MoW2 (P-3m1, no. 164), -0.75% (0001) biaxial strain; SCAN; DOS within ~0.2 eV of EF: 0.444 states/eV per atom; mean Fermi velocity ⟨vF⟩: 8.566 10⁵ m/s
La2YAl3O9 (Cmmm), +3.6% biaxial strain in the (001) plane; HSE06@PBE; computed direct band gap: 4.781 eV
HgNiCl4, sheet; DFT (PBEsol); largest atomic spin magnetic moment: 1.423 Bohr magnetons
ordered RuGe0.5Si0.5 (P2_1, no. 4), +1% (001) biaxial strain; PET-OMat-S (machine-learned potential); atomic volume: 14.1 Å³/atom
Ti2CaBaO6 (P4/mmm, no. 123), +1% (001) biaxial strain; rigid-ion Morse (force field); atomic volume: 12.2 Å³/atom
Cs2NaAlF6 (Fm-3m); CHGNet 0.3.0 (machine-learned potential); modulus of rigidity (Hill average): 14.19 GPa; Hill-averaged Young's modulus: 38.45 GPa; elastic constant C11: 54.26 GPa; elastic constant C12: 38.93 GPa; elastic constant C44: 21.42 GPa; polycrystalline Poisson's ratio ν (Hill average): 0.354
Ti2NbZrO8 (C222, no. 21), +2.4% (010) biaxial strain; hybrid DFT (HSE06); magnetic moment per atom: 0.08 μB/atom
anatase (TiO2), +3% shear, axes [100] and [001]; GLLB-SC; computed band gap: 4.28 eV [experimental value: unstrained TiO2 (anatase, I41/amd): band gap 3.3 eV (298 K, stated as direct)]
Pt2Co3Fe5 (P4/mmm, no. 123), -3% (001) biaxial strain; DFT (PBEsol); DOS within ~0.2 eV of EF: 0.830 states/eV per atom; degree of spin polarisation around EF: -53.03 %; largest atomic spin magnetic moment: 2.790 Bohr magnetons; direction-averaged in-plane stress σip (positive for tension): -6.110 GPa
InAlN2 (P3m1); DFT (LDA) (remark: without LO-TO splitting); highest phonon wavenumber at q = 0 (without LO–TO splitting): 723 1/cm
TaTiCN (R3m, no. 160), under an applied pressure of 2 GPa; DFT (LDA); unit-cell edge length a: 3.043 Å; unit cell dimension c: 14.95 Å; ρ_calc: 10.59 g/cm³; average distance from each atom to its closest neighbor: 2.133 Å; shortest center-to-vertex distance in the C coordination polyhedron: 2.104 Å; maximum first-shell C–neighbour separation r_max: 2.157 Å
CuAu-I Al0.5Ga0.5As, -3% (110) biaxial strain; GFN1-xTB (tight binding); strain energy per atom: 11.59 meV/atom; direction-averaged in-plane stress σip (positive for tension): -2.845 GPa